First-principles data

compound & space group & method & shear modulus [GPa] & Young's modulus [GPa] \\
\hline
N6WZr3 & Ibca & r2SCAN & 107 & 278 \\
InZr4N3 & P63/mmc & r2SCAN & 112 & 280 \\
Bi2Pb5Se8 & P-3m1 & r2SCAN+rVV10 & 25 & 63 \\
L21 MgNi2Sb & - & r2SCAN & 46 & 123 \\
LiMg3Rh2 & P-3m1 & r2SCAN & 43 & 110 \\
NiO6Sr2U & P21/c & r2SCAN+U & 53 & 140 \\
CaPt2Zn2 & I4/mmm & r2SCAN+rVV10 & 26 & 72 \\
NiO4Sb2 & P42/mbc & r2SCAN & 22 & 58 \\